First-principles data

CdSnSb2 [P3m1] by GGA-PBEsol (remark: without LO-TO splitting) -> top optical phonon 181 cm⁻¹